Within HSE06+D3(BJ), a two-dimensional crystal of VPt2SSe5 [Cm] (number of layers: 1) (remark: doubtful: this k-mesh is coarse for a metal) is found to have an ionization energy of 5.9 eV.
Within r²SCAN+D3(BJ), the (010) face of lithium aluminum gallium oxide (Li3AlGa2O6) [Cm] (film thickness 4.6 Å) is found to have an ionization energy of 6.5 eV.